Compound & Method & Lattice thermal conductivity in its best direction at 300 K by the Boltzmann equation in r2SCAN [W/(m K)] \\
\hline
scheelite-type hafnium germanate & r2SCAN meta-GGA & 13.82 \\